Compound, Symmetry, System, Method, Remark, Result, experiment
Al4AuCu, I422, on the lattice of Mg4AuCu, r2SCAN meta-GGA, -, average nearest-neighbor distance 2.759 Å; mean distance between the aluminum site and the 15 closest atoms 3.184 Å, -
Pt3S8, R-3, -, r2SCAN meta-GGA, without LO-TO splitting, top zone-centre optical mode 485 cm-1, -
D019 LaAl3, -, -, r2SCAN meta-GGA, -, a 6.720 Å; unit cell dimension c 4.595 Å; density 4.063 g/cc; average nearest-neighbor distance 2.865 Å; shortest Al–X distance (X any atom) 2.736 Å, "a = 6.667, c = 4.616 Å (Ni3Sn type, X-ray powder diffraction), density = 4.12 g/cm³ (X-ray density)"
LiSr2NSe, P4/mmm, on the lattice of LiSr2NTe, r2SCAN meta-GGA, -, average nearest-neighbor distance 2.592 Å; mean distance between the selenium site and the 12 closest atoms 3.511 Å, -